| Compound | Symmetry | Theory | Remark | Formation energy [eV per atom] |
|---|---|---|---|---|
| YAl2GaN4 | Pm | LDA | doubtful: it includes the strain energy of another functional's geometry | -1.4 |
| RuAlO4 | P2_1/c | HSE06 | doubtful | -1.7 |